Calculations on LuZrGe4 [Pm] with PBEsol (remark: doubtful: it relaxed to a cell whose proportions differ from the given one's by over 8%; without LO-TO splitting) yield an ω_max(Γ) of 251 cm-1.

With r2SCAN, we obtain for SrAg2PbCl6 [R-3] (at 3 GPa) a lowest optical-branch frequency at the BZ center (negative for an imaginary mode) of 35.32 cm-1, a mean electronic dielectric constant ε∞ of 3.674, an orientationally averaged refractive index in the long-wavelength limit of 1.917 and a birefringence n∥ − n⊥ relative to the optic axis of 0.063.

Calculations on Ga2 In2 P1 Sb3 [No. 156] with r2SCAN yield a lowest optical-branch frequency at the BZ center (negative for an imaginary mode) of 31.86 cm-1.

Calculations on Ge2 S5 Sn1 Te1 [No. 1] (in the Hf2SnS5Te lattice) with HISS+SOC yield a calculated E_gap of 1.0 eV.